DFT results

Crystal & Space group & Theory & Remark & Magnetic moment per atom [Bohr magnetons per atom] \\
\hline
Sc7Hg2Te2 & Imm2, #44 & DFT (r2SCAN) & the magnetic order is undecided & 0.20 \\